Computed values

carbon at an interstitial site near the interface of nitrided SiO2 with the polar basal faces of 4H-SiC, 0.6 Å into the amorphous SiO2 from interface 2, the C face, (000-1), of 4H-SiC against nitrided SiO2, bonded to 1 C + 3 Si at charge +2, bonded to 1 C + 2 Si at charge -4; r²SCAN (remark: one site in one model; shallow levels aren't counted; includes a wider rearrangement of the stack); stable charge state q for all Fermi levels in the 4H-SiC gap: 0.00 e